{"compound": "cubic La2AgIn", "space_group": "Fm-3m", "method": "DFT (r2SCAN)", "density [g/cm³]": 6.97, "energy above competing phases [meV/atom]": 18, "cohesive energy [eV/atom]": 3.74, "states at Fermi level [per eV per atom]": 0.83}
{"compound": "monoclinic Mg3SnI4", "space_group": "P2_1/m", "method": "r²SCAN+rVV10", "density [g/cm³]": 3.79, "energy above competing phases [meV/atom]": 200, "cohesive energy [eV/atom]": 2.61}